NiPd8Au2 (P-1); r²SCAN; average QTAIM charge of Ni: 0.48 e; average QTAIM charge of Pd: -0.01 e; average QTAIM charge of Au: -0.19 e
Pt6InSb (P4/mmm); r²SCAN; average QTAIM charge of Pt: -0.37 e; average QTAIM charge of In: 1.13 e; average QTAIM charge of Sb: 1.10 e
Y8CAs3Te3 (R-3m); r2SCAN+rVV10; average QTAIM charge of Y: 1.67 e; average QTAIM charge of C: -2.45 e; average QTAIM charge of As: -2.09 e; average QTAIM charge of Te: -1.55 e
C5H5ClN2 (P21/c); r2SCAN+rVV10; average QTAIM charge of C: 0.34 e; average QTAIM charge of H: 0.24 e; average QTAIM charge of N: -1.31 e; average QTAIM charge of Cl: -0.26 e
Pt3RuCa2Si4 (P-4m2); r²SCAN; average QTAIM charge of Ca: 1.43 e; average QTAIM charge of Ru: -0.76 e; average QTAIM charge of Pt: -1.88 e; average QTAIM charge of Si: 0.89 e
C6H16N2O6 (P21); r2SCAN+rVV10; average QTAIM charge of C: 0.82 e; average QTAIM charge of H: 0.31 e; average QTAIM charge of O: -1.26 e; average QTAIM charge of N: -1.18 e
Sc2WAl3 (P63/mmc); r²SCAN; average QTAIM charge of Sc: 1.49 e; average QTAIM charge of W: -3.79 e; average QTAIM charge of Al: 0.27 e
SrCs2P4O12 (I-4); r²SCAN; average QTAIM charge of Cs: 0.91 e; average QTAIM charge of Sr: 1.75 e; average QTAIM charge of P: 3.85 e; average QTAIM charge of O: -1.58 e
SnHgTl2S4 (I-42m); r2SCAN+rVV10; average QTAIM charge of Tl: 0.63 e; average QTAIM charge of Hg: 0.57 e; average QTAIM charge of Sn: 1.58 e; average QTAIM charge of S: -0.85 e
Rh5Y4Sr (P4/mmm); r²SCAN; average QTAIM charge of Sr: 1.22 e; average QTAIM charge of Y: 1.61 e; average QTAIM charge of Rh: -1.53 e
PdCo4Zr (F-43m); r²SCAN; average QTAIM charge of Zr: 1.63 e; average QTAIM charge of Co: -0.24 e; average QTAIM charge of Pd: -0.68 e
Cu2WSe4 (I-42m); r2SCAN+rVV10; average QTAIM charge of Cu: 0.38 e; average QTAIM charge of W: 1.34 e; average QTAIM charge of Se: -0.52 e
Cu2Sr2S3 (C2/m); r²SCAN; average QTAIM charge of Sr: 1.50 e; average QTAIM charge of Cu: 0.42 e; average QTAIM charge of S: -1.28 e
RhSrH5 (Pbcm); r²SCAN; average QTAIM charge of Sr: 1.57 e; average QTAIM charge of Rh: 0.19 e; average QTAIM charge of H: -0.35 e
AgLi2P2O7 (C2/c); r²SCAN; average QTAIM charge of Li: 0.91 e; average QTAIM charge of Ag: 1.09 e; average QTAIM charge of P: 3.87 e; average QTAIM charge of O: -1.52 e
ordered YAuGe0.5Si0.5 (P-6m2); r²SCAN; average QTAIM charge of Y: 1.82 e; average QTAIM charge of Au: -1.40 e; average QTAIM charge of Ge: -0.53 e; average QTAIM charge of Si: -0.32 e
PtIrMnTa (Pmmm); r²SCAN; average QTAIM charge of Ta: 1.50 e; average QTAIM charge of Mn: 0.68 e; average QTAIM charge of Ir: -1.05 e; average QTAIM charge of Pt: -1.12 e
CuPt2Ca2 (C2/c); r²SCAN; average QTAIM charge of Ca: 1.38 e; average QTAIM charge of Pt: -1.28 e; average QTAIM charge of Cu: -0.19 e
BaThTe4 (C2/m); r2SCAN+rVV10; average QTAIM charge of Ba: 1.40 e; average QTAIM charge of Th: 2.01 e; average QTAIM charge of Te: -0.85 e
AgGd2 (I4/mmm); r²SCAN; average QTAIM charge of Gd: 0.78 e; average QTAIM charge of Ag: -1.53 e
NbWPt14 (P4/mmm); r²SCAN; average QTAIM charge of Nb: 1.76 e; average QTAIM charge of W: 1.48 e; average QTAIM charge of Pt: -0.23 e
GaLaSr2Se5 (Cmc21); r2SCAN+rVV10; average QTAIM charge of Sr: 1.53 e; average QTAIM charge of La: 1.82 e; average QTAIM charge of Ga: 1.00 e; average QTAIM charge of Se: -1.18 e
C3H10Br3HgN (P21/c); r2SCAN+rVV10; average QTAIM charge of N: -1.08 e; average QTAIM charge of H: 0.12 e; average QTAIM charge of Hg: 0.69 e; average QTAIM charge of C: 0.24 e; average QTAIM charge of Br: -0.50 e
C12H12I2N2Zn (C2/c); r2SCAN+rVV10; average QTAIM charge of N: -1.35 e; average QTAIM charge of H: 0.07 e; average QTAIM charge of Zn: 0.98 e; average QTAIM charge of C: 0.16 e; average QTAIM charge of I: -0.54 e